Computed values

PBEsol run on NaMnPO5 (P-1), +1.5% shear deformation between [001] and [010] finished: maximum spin magnetic moment on a single atom = 2.368 μB, elastic strain energy = 0.245 meV/atom, shear stress component = 0.517 GPa